At the rev-vdW-DF2 level, Sn4Sb3AsS2Te8 in No. 8 shows an atomic volume of 30 Å^3/atom.